Crystal & System & Functional & Remark & Core-level C 1s binding-energy shift (relative to C bonded to 3 H and C in gaseous EtCOOH) [eV] \\
\hline
SiO2 (amorphous, Si-CH3 coverage 4.1 nm⁻²) & C atom (in C3H6O2; bonded to 3 H and C) of reacted EtCOOH (turned into C4H9O2 (with CH3 from the slab, on Si)), adsorption density 0.69 nm⁻² & PBEsol ΔSCF on r2SCAN+rVV10 geometries & not checked against measurements; one small patch, and a learned potential made the glass; other products may be lower & -1.17 \\